{"compound": "ZnSnBaSb₂", "space_group": "Cmc2₁, No. 36", "method": "DFT (r2SCAN)", "remark": "without LO-TO splitting", "highest phonon wavenumber at q = 0 (without LO–TO splitting) [cm⁻¹]": 152}